First-principles data

When Sn4Sb3AsS2Te8 (space group Cm) is calculated with rev-vdW-DF2, the Sn2Sb2STe4–Sn2As2STe4 mixing energy (P-3m1 endmembers as reference) is 2.714 meV atom⁻¹.